DFT results

Within r2SCAN, a neutral tantalum antisite on the niobium site in NbTaGe₄ in C2/m (48-atom cell, from the pure elements) is found to have a formation energy of 0.3 eV.
Within r2SCAN+D3(BJ)-ATM, a neutral lanthanum antisite on the yttrium site in LuYLa₂O₆ in P2₁/c (40-atom cell, from the pure elements) is found to have a formation energy of 1.3 eV.